Calculated properties

Ba<sub>3</sub>FeSb<sub>2</sub>O<sub>6</sub> (P-3m1), (10-10) facet, thickness t = 10.0 Å by PBEsol (remark: not the ground state) → net spin moment 0.4 μB/atom
Mn2ZnO6 (P-31m), (10-10) surface, 12.4 Å film by HSE06 → net spin moment 0.4 μB/atom
Fe-Pt-Ni compound Fe<sub>2</sub>Pt<sub>3</sub>Ni (P4/mmm) by HSEsol → net spin moment 1.5 μB/atom
FeBiO4 (Cmmm) by PBEsol+U → net spin moment 0.8 μB/atom